First-principles data

## EuCrF5 (P2_1/c, No. 14)
r2SCAN+U results
intraband plasma frequency: 0.70 eV
root-mean-square Fermi velocity: 0.56 ×10⁵ m/s
ρ·λ: 103 ×10⁻¹⁶ Ω m²
minimum plasma frequency: 0.25 eV
highest plasma frequency ω_p in any direction: 1.15 eV
resistivity–mean free path product along the best axis: 51.1 ×10⁻¹⁶ Ω m²

## HfMnB4 (P6/mmm, No. 191)
DFT-r2SCAN results
interband contribution to ε_2 at 3 eV: 11
interband contribution to ε_2 at 5 eV: 10

## Ac3NpP2N8 (P-3m1, No. 164)
DFT-r2SCAN results
E_form: -1.37 eV/atom

## C14H32MgN10O16 (P-1, No. 2)
r2SCAN+rVV10 results
calculated bandgap: 1.99 eV

## RbMnP3O9 (R3)
r2SCAN+U results
mean atomic volume: 16.4 Å3/atom

## ZrNiP2 (P4/nmm, No. 129)
DFT-r2SCAN results
Zr 4d partial density of states at the Fermi level per eV per Zr atom: 0.20
Ni 3d partial density of states at the Fermi level per eV per Ni atom: 0.34
P 3p partial density of states at the Fermi level per eV per P atom: 0.18

## ScZrV2Sb2 (I4mm, No. 107)
DFT-r2SCAN results
Sc 3d partial density of states at the Fermi level per eV per Sc atom: 0.45
Zr 4d partial density of states at the Fermi level per eV per Zr atom: 0.66
V 3d partial density of states at the Fermi level per eV per V atom: 0.55
Sb 5s partial density of states at the Fermi level per eV per Sb atom: 0.007
Sb 5p partial density of states at the Fermi level per eV per Sb atom: 0.065

## Ta3CuAl2C (Fd-3m, No. 227)
DFT-r2SCAN results
optical reflectivity R at 450 nm: 42 %
optical reflectivity R at 550 nm: 51 %
optical reflectivity R at 633 nm: 52 %
optical reflectivity R at 650 nm: 55 %

## Fe2VO4 (C2/m)
r2SCAN+U results
distance between the nearest iron and oxygen atoms: 1.89 Å
distance between the nearest vanadium and oxygen atoms: 2.01 Å

## Ag4ZnAl (Cmmm, No. 65)
DFT-r2SCAN results
⟨ε_2^inter⟩ (800–2500 nm): 22

## CaY2Cu6 (P6/mmm)
DFT-r2SCAN results
remark: metallic, and in good metals electrons carry most of the heat
ratio of bulk to shear moduli (K/G): 4.17
longitudinal sound velocity v_L: 4.13 km/s
transverse acoustic velocity: 1.76 km/s
Debye velocity: 1.99 km/s
Debye temperature θ_D: 224 K
amorphous limit of the lattice thermal conductivity: 0.61 W m-1 K-1

## Li2HfI6 (R-3, No. 148)
r2SCAN+rVV10 results
V_zz at the Li nucleus: -0.007 ×10²¹ V/m²
η_Q(Li): 0.00
magnitude of the Li quadrupole coupling constant: 0.0068 MHz
highest nuclear quadrupole resonance frequency of lithium: 0.0034 MHz
V_zz at the Hf nucleus: -1.18 ×10²¹ V/m²
η_Q(Hf): 0.00

## Cu2AuSbS4 (I-42m, No. 121)
DFT-r2SCAN results
density of states at the Fermi energy including spin-orbit interaction: 0.05 per eV per atom

## LaRu2CP (Cmcm, No. 63)
DFT-r2SCAN results
⟨ε_2^inter⟩ (800–2500 nm): 33

## MnPuI6 (P-31m, No. 162)
r2SCAN+U+rVV10 results
occupied I 5p band center relative to the valence band maximum: -1.59 eV

## Zr5C4O (Immm, No. 71)
DFT-r2SCAN results
average partial charge on zirconium by Bader partitioning: 1.98 e
average partial charge on carbon by Bader partitioning: -2.11 e
average partial charge on oxygen by Bader partitioning: -1.48 e

## TaNb2Te6 (C2/m, No. 12)
r2SCAN+rVV10 results
density of states at the Fermi energy including spin-orbit interaction: 0.50 per eV per atom

## Ca2Co(CN)2 (Ibam, No. 72)
DFT-r2SCAN results
magnetic moment: 0.04 μ_B/atom

## Cs2SiSe4 (C2/m)
r2SCAN + spin-orbit coupling results
valence-band spin splitting: 0.00 meV
spin-splitting coefficient α_VB: 0.00 eV Å
magnitude of the conduction-band spin splitting: 0.00 meV
spin-splitting strength α in the conduction band: 0.00 eV Å

## K2Li2PuS4 (C2/m, No. 12)
r2SCAN shifted to the HSE06 gap results
calculated blueshift of the absorption onset from the bandgap: 0.02 eV
direct-transition absorption onset at α = 10 × 10⁴ cm⁻¹: 2.81 eV
direct absorption coefficient at 589 nm: 1.4 per μm
ideal PCE at 0.5 μm absorber thickness (direct transitions only): 18.5 %

## C22H18Ag4N4O8 (P-1)
r2SCAN+rVV10 results
ratio of bulk to shear moduli (K/G): 3.17
longitudinal sound velocity v_L: 4.26 km/s
transverse acoustic velocity: 2.01 km/s
Debye velocity: 2.26 km/s
Debye temperature θ_D: 317 K
amorphous limit of the lattice thermal conductivity: 1.0 W m-1 K-1

## TlGeON (Pca2_1, No. 29)
r2SCAN+rVV10 results
thallium 6s occupation number per atom: 1.7
occupied Tl 6s band center relative to the valence band maximum: -3.10 eV
thallium 6p occupation number per atom: 0.8
occupied Tl 6p band center relative to the valence band maximum: -2.70 eV
germanium 4s occupation number per atom: 0.7
occupied Ge 4s band center relative to the valence band maximum: -8.53 eV

## Ba2CuMoO6 (C2)
r2SCAN+U results
distance between the nearest molybdenum and oxygen atoms: 1.87 Å
distance between the nearest copper and oxygen atoms: 1.96 Å
distance between the nearest barium and oxygen atoms: 2.69 Å

## MgGe(SO4)3 (R3c)
DFT-r2SCAN results
slope of E_g versus pressure: 183 meV/GPa
calculated volumetric deformation potential of the energy gap: -12.3 eV
calculated change in the smallest direct energy gap per unit volumetric strain: -12.3 eV
bulk modulus −V(∂P/∂V): 67.4 GPa

## GdHfN2 (R-3m)
DFT-r2SCAN results
resistivity × MFP, worst axis: 15.6 ×10⁻¹⁶ Ω m²

## GaF3 (Im-3)
r2SCAN + spin-orbit coupling results
r2SCAN gap with SOC: 6.12 eV
lab value: GaF3 (R-3c): band gap 9.8 eV

## CrFe2Ni (I-4m2)
DFT-r2SCAN results
distance between the nearest chromium and iron atoms: 2.51 Å
distance between the nearest iron and nickel atoms: 2.51 Å

## LaHoS3 (P2_1/m, No. 11)
DFT-r2SCAN results
average electron effective mass: 0.50 m₀

## elpasolite Rb2NaGdF6
DFT-r2SCAN results
fluorine 2p occupation number per atom: 5.7
occupied F 2p band center relative to the valence band maximum: -1.58 eV

## LiY3Tl4 (R-3m, No. 166)
DFT-r2SCAN results
interband contribution to ε_2 at 3 eV: 11
interband contribution to ε_2 at 5 eV: 6.5

## Au10Al2Bi (Fmmm, No. 69)
DFT-r2SCAN results
unscreened plasma energy of the conduction electrons: 5.17 eV
minimum unscreened plasma energy over polarizations: 4.55 eV
plasmonic quality factor −ε_1/ε_2 at 633 nm: 0.91
solar absorptance of an opaque sample: 27 %
T_vis of a 10 nm film: 26 %
hyperbolic bandwidth: 0.00 eV

## Ag2ZnIn2S5 (Cm)
DFT-r2SCAN results
average QTAIM atomic volume of Ag: 22.4 Å³
average QTAIM atomic volume of Zn: 13.6 Å³
average QTAIM atomic volume of In: 18.9 Å³
average QTAIM atomic volume of S: 27.7 Å³